Computed values

formula & symmetry & system & method & lowest optical phonon at the zone centre (negative if imaginary) [cm⁻¹] \\
\hline
rhombohedral Li2CdSnBr6 & R3 & under biaxial strain of +1.5% in the (10-10) plane, other dimensions fixed & HSE06 & 41.04 \\